Calculated properties

With HSE06, we obtain for cubic Ti₃Sn (Pm-3m) a N(E) within ~0.4 eV of EF of 0.896 states/eV per atom.

Calculations on a neutral Zr-on-Ti antisite defect (Zr_Ti) (site 1 of 2) in rhombohedral ZrTi₄N₂ (R-3m) (28-atom host supercell) with HSE06 yield a N(E) within ~0.4 eV of EF of 0.637 states/eV per atom.

Calculations on a Ge substitutional on Si (Ge_Si) (8-fold site) in orthorhombic V₃Ni₄Si₄ (Immm) (1/12 substitution) with PBEsol yield a N(E) within ~0.4 eV of EF of 0.864 states/eV per atom, a DOS spin polarization near EF of 2.76 % and a maximum local spin moment of 0.194 μB.

With r2SCAN, we obtain for orthorhombic La₂Zn₄GaAl₃ (C222) a N(E) within ~0.4 eV of EF of 0.285 states/eV per atom.

Calculations on a Ge substitutional on B (Ge_B) (site 2 of 2) in monoclinic InB₄Sb₅ (Cm) (1/12 substitution) with optB88-vdW yield a N(E) within ~0.4 eV of EF of 0.154 states/eV per atom.

Calculations on orthorhombic Y₄BSe₃ (Cmmm) with PBEsol yield a N(E) within ~0.4 eV of EF of 0.303 states/eV per atom, a shear modulus (VRH average) of 54.41 GPa, a Young's modulus (Voigt–Reuss–Hill average) of 134.1 GPa, a Poisson's ratio (Voigt–Reuss–Hill average) of 0.232, a polycrystalline longitudinal sound velocity of 5.252 km s⁻¹ and a transverse acoustic velocity vT in polycrystalline form of 3.103 km s⁻¹.

Calculations on a Te substitutional on S (Te_S) in NiAs-type NbS (1/18 substitution) with GFN1-xTB (tight binding) yield a N(E) within ~0.4 eV of EF of 1.795 states/eV per atom.

Calculations on a neutral N vacancy in Ti4SbN2S (P-6m2) (32-atom cell) with PBEsol yield a N(E) within ~0.4 eV of EF of 0.593 states/eV per atom.

With PBEsol+SOC, we obtain for cubic Mg₂NiCu (Fm-3m) a N(E) within ~0.4 eV of EF of 0.441 states/eV per atom.

With SOGGA, we obtain for As substituting for Sn in Cu2SnTe3 (Cm) (1 in 5) a N(E) within ~0.4 eV of EF of 0.274 states/eV per atom.

Calculations on a Mo substitutional on Pt (Mo_Pt) in cubic PtAg₃ (Pm-3m) (25% Mo substitution) with LDA yield a N(E) within ~0.4 eV of EF of 0.593 states/eV per atom, a DOS spin polarization near EF of 3.00 %, a cell spin magnetic moment of 1.895 μB and a maximum local spin moment of 1.369 μB.

With PBEsol, we obtain for the neutral Y vacancy (V_Y) in tetragonal Y₂Pt₃ZnGa₄ (P-4m2) (30-atom host supercell) a N(E) within ~0.4 eV of EF of 0.505 states/eV per atom.

Calculations on a Na substitutional on Sb (Na_Sb) (5-fold site) in monoclinic Sb₂AsS₂ (C2/m) (1/12 substitution) with rVV10 yield a N(E) within ~0.4 eV of EF of 0.369 states/eV per atom.

With HSE06, we obtain for a Ta substitutional on Hf (Ta_Hf) in trigonal Hf₂NbC₃ (P-3m1) (1/8 substitution) a N(E) within ~0.4 eV of EF of 0.195 states/eV per atom.

With r2SCAN, we obtain for orthorhombic LuNi₂Al₅ (Immm) a N(E) within ~0.4 eV of EF of 0.302 states/eV per atom.

Calculations on orthorhombic RuCo₅Al₆ (Cmmm) with PBEsol yield a N(E) within ~0.4 eV of EF of 0.364 states/eV per atom, a shear modulus (VRH average) of 130.6 GPa, a Young's modulus (Voigt–Reuss–Hill average) of 321.1 GPa, a Poisson's ratio (Voigt–Reuss–Hill average) of 0.230, a polycrystalline longitudinal sound velocity of 7.479 km s⁻¹ and a transverse acoustic velocity vT in polycrystalline form of 4.432 km s⁻¹.

Calculations on rhombohedral Ti₂W₅ (R-3m) with HSE06 yield a N(E) within ~0.4 eV of EF of 0.672 states/eV per atom, a shear modulus (VRH average) of 91.35 GPa, a Young's modulus (Voigt–Reuss–Hill average) of 245.0 GPa, an elastic modulus C11 of 368.8 GPa, an elastic modulus C12 of 212.2 GPa and an elastic modulus C13 of 179.7 GPa.

Calculations on V3RuNi3Si5 (R3m) with PBEsol yield a N(E) within ~0.4 eV of EF of 0.655 states/eV per atom, a DOS spin polarization near EF of -0.17 % and a maximum local spin moment of 0.139 μB.

With HSE12s, we obtain for a Ru substitutional on Cu (Ru_Cu) in hexagonal Cu₃Sn (P6₃/mmc) (1/18 substitution) a N(E) within ~0.4 eV of EF of 0.256 states/eV per atom.

With PBEsol, we obtain for tetragonal SrRuFeGe₂ (I-4m2) a N(E) within ~0.4 eV of EF of 0.746 states/eV per atom, a DOS spin polarization near EF of -46.84 % and a maximum local spin moment of 1.714 μB.

Calculations on an Ag substitutional on Hg (Ag_Hg) in hexagonal YHg₃ (P6₃/mmc) (1/18 substitution) with HISS yield a N(E) within ~0.4 eV of EF of 0.417 states/eV per atom.

With PBEsol, we obtain for monoclinic Fe₃Pt₄Ni₂ (C2/m) a N(E) within ~0.4 eV of EF of 0.976 states/eV per atom, a DOS spin polarization near EF of -27.97 % and a maximum local spin moment of 2.975 μB.

With rev-vdW-DF2, we obtain for Au substituting for Rh (site 2 of 3) in Sr2MgRh4As3 (C222) (1 in 12) a N(E) within ~0.4 eV of EF of 0.598 states/eV per atom.

With PBEsol, we obtain for the neutral Sr vacancy (V_Sr) (20-fold site) in monoclinic Sr₃Pd₈Au (C2/m) (36-atom host supercell) a N(E) within ~0.4 eV of EF of 0.682 states/eV per atom.